DFT results

Y-124 (Ba2Cu4O8Y), (010) surface plane | r2SCAN | surface formation energy 0.83 J m-2
AlNdO3 in Imma | r2SCAN, without spin-orbit coupling, at 300 K | m*_DOS,e 0.56 m_e | m*_DOS,h 4.41 m_e